Task: estimate the perturbation theory (r2SCAN) result for Cu2Mg2Se3 in R-3m (temperature: 300, bands: hse06, carriers: holes, doping: 19).
Answer: electronic dielectric constant supplied to AMSET 7.6

Task: estimate the r2SCAN meta-GGA result for Nb3GaB4 in R-3m.
Answer: average volume per atom 11.3 Å3/atom

Q: What does r2SCAN+rVV10 give for RhVO4 in Cc (nonmagnetic calculation)?
A: The ΔH_f is -1.89 eV atom⁻¹.

Task: estimate the r2SCAN+rVV10 result for K2ZnO2 in Ibam.
Answer: average volume per atom 16.4 Å3/atom

Q: What does anisotropic Eliashberg theory in PBEsol give for Ac2MgTl in Fm-3m?
A: The superconducting critical temperature T_c (anisotropic Migdal–Eliashberg) is 0.6 K.

Task: estimate the r2SCAN+rVV10 result for PtSbS in P213.
Answer: average volume per atom 20.0 Å3/atom

Task: estimate the r2SCAN meta-GGA result for Na2Sb4O7 in C2/c.
Answer: conduction-band effective mass 1.18 m0

Q: What does r2SCAN meta-GGA give for WOsAl in P4/nmm?
A: The average volume per atom is 14.6 Å3/atom.

Q: What does r2SCAN meta-GGA give for Ta8Ni8GeSi7 in Pm?
A: The density ρ is 11.28 g cm⁻³, the decomposition energy ΔE_d (compound minus competing phases) is 110 meV per atom, the crystal binding energy relative to isolated atoms is 6.30 eV atom⁻¹ and the DOS(E_F) is 0.47 per eV per atom.

Q: What does HSE06 hybrid DFT give for KCu2NbS4 in P2?
A: The calculated energy gap is 2.78 eV.

Q: What does r2SCAN meta-GGA give for DyRhBi in P-62m?
A: The ΔH_f is -0.84 eV atom⁻¹.

Task: estimate the r2SCAN meta-GGA result for ErNb3C4 in P2/c.
Answer: ΔH_f -0.63 eV atom⁻¹

Task: estimate the r2SCAN meta-GGA result for Ga3Al2SiSb4 in P1.
Answer: density ρ 4.66 g cm⁻³, decomposition energy ΔE_d (compound minus competing phases) 132 meV per atom, crystal binding energy relative to isolated atoms 3.12 eV atom⁻¹ and DOS(E_F) 0.37 per eV per atom

Q: What does r2SCAN meta-GGA give for HfZrPdN in Cmcm?
A: The ΔH_f is -1.27 eV atom⁻¹.

Task: estimate the r2SCAN, for the best-conducting or the mean polarisation result for Li2SnSb in Fm-3m.
Answer: lowest plasmon resonance energy (max-conductivity or avg. polarization) 3.86 eV

Q: What does r2SCAN meta-GGA give for Na3BaYbN in P3m1?
A: The density ρ is 3.44 g cm⁻³, the decomposition energy ΔE_d (compound minus competing phases) is 152 meV per atom, the crystal binding energy relative to isolated atoms is 2.39 eV atom⁻¹ and the DOS(E_F) is 0.89 per eV per atom.

Task: estimate the optB86b-vdW result for ThNBr in P4/nmm.
Answer: density ρ 8.57 g cm⁻³ and decomposition energy ΔE_d (compound minus competing phases) -310 meV per atom

Task: estimate the r2SCAN meta-GGA result for Ni2Po2I in R-3m.
Answer: density ρ 9.02 g cm⁻³, decomposition energy ΔE_d (compound minus competing phases) 86 meV per atom, crystal binding energy relative to isolated atoms 3.05 eV atom⁻¹ and DOS(E_F) 0.42 per eV per atom

Q: What does r2SCAN meta-GGA give for alpha-NaVO3 (remark: without LO-TO splitting)?
A: The ω_max(Γ) is 993 cm⁻¹.

Q: What does r2SCAN meta-GGA give for CoRh2Zn in I-4m2?
A: The ΔH_f is -0.09 eV atom⁻¹.

Task: estimate the r2SCAN+rVV10 result for Rb4Hg3Sn3F18 in C2/m.
Answer: calculated Kane energy at the minimum direct band gap 3.34 eV

Q: What does r2SCAN meta-GGA give for KGaAl in P4/nmm?
A: The ΔH_f is -0.10 eV atom⁻¹.

Q: What does r2SCAN meta-GGA give for Pd5AgP in P4/mmm?
A: The average volume per atom is 15.3 Å3/atom.

Q: What does r2SCAN meta-GGA give for BaB3O5(OH) in P21?
A: The density ρ is 3.47 g cm⁻³, the decomposition energy ΔE_d (compound minus competing phases) is 70 meV per atom and the crystal binding energy relative to isolated atoms is 6.18 eV atom⁻¹.

In the lab, Ru2MnSi (Fm-3m) shows a Néel temperature of 313 K (L21).
Q: What does PBE linear response, Monte Carlo give for L21 Ru2MnSi (transition: Néel)?
A: The Néel point calculated by the linear-response method is 339 K.

Task: estimate the a learned potential, quasi-harmonic to first order, on a structure that the potential relaxed and DFT didn't result for Lu3Nb2C5 in R-3m.
Answer: MLIP-predicted CLTE at room temperature, averaged over the three axes 8.1 10⁻⁶/K, linear thermal expansivity α averaged over 300–1000 K with a machine-learned force field 9.1 10⁻⁶/K, average Grüneisen parameter at room temperature from a machine-learning potential 1.97, thermal pressure coefficient αK_T at room temperature (MLIP) 4.97 MPa/K, linear thermal expansion coefficient along the a axis at room temperature from a machine-learning potential 8.3 10⁻⁶/K and MLIP-predicted axial thermal expansion coefficient α_b at room temperature 8.3 10⁻⁶/K

Task: estimate the DFT (PBEsol) result for NaInGeTe4 in I-4.
Answer: average volume per atom 34.1 Å3/atom

Q: What does r2SCAN, for the best-conducting or the mean polarisation give for CoPtO2 in P63/mmc?
A: The lowest plasmon resonance energy (max-conductivity or avg. polarization) is 5.21 eV.

Task: estimate the the Bethe-Salpeter equation (on r2SCAN's bands) result for Cs2TlBiF6 in Fm-3m.
Answer: S_1 exciton binding energy (BSE) 0.479 eV, energy of the first bright exciton relative to the lowest singlet exciton 0.000 meV, total oscillator strength f_tot of the first bright exciton 2.78 per nm³ and polarization-maximized oscillator strength of the lowest bright excitonic transition 2.8 per nm³

Q: What does rev-vdW-DF2 give for Sr2PbN in Cmcm?
A: The ΔH_f is -0.67 eV atom⁻¹.

Task: estimate the r2SCAN, of the electrons alone result for FeAsS in P21.
Answer: refractive index n 4.444 and n_max − n_min 0.083

Q: What does an independent-particle absorption spectrum (r2SCAN+D4, shifted to HSE06's gap) give for 1T-TiS2 in P-3m1 (remark: by direct transitions alone, 0.52 eV above the indirect gap)?
A: The E(α = 1 μm⁻¹) is 1.16 eV.